Formula, Space group, Functional, Magnetic moment per atom [μ_B/atom]
orthorhombic FeCoNi3, Cmcm, BEEF-vdW, 1.2